- ZrRhCuIn [F-43m]: PET-OMat-S (machine-learned potential) shear modulus (VRH average) 29.41 GPa, aggregate Young's modulus Y (VRH) 82.29 GPa, elastic constant C11 150.0 GPa, elastic constant C12 128.7 GPa, elastic constant C44 56.37 GPa, Poisson's ratio (Voigt–Reuss–Hill average) 0.399
- V₃In [P6₃/mmc, no. 194]: MACE-MPA-0 (machine-learned potential) atomic volume 15.7 Å³ per atom
- SrPbSCl₂ [P2/m, no. 10]: r²SCAN+rVV10 ⟨dNN⟩ (Pb site, 6-fold coordination) 2.948 angstrom
- PbH₃Cl [Cmc2₁, no. 36]: rVV10 softest optical mode frequency at q = 0 (negative if unstable) 23.61 cm⁻¹